DFT results

rev-vdW-DF2 gives CH/Ru(10-15) a shortest bond from adsorbate C to surface Ru of 2.13 Å and a C-H bond length within the adsorbate of 1.11 Å.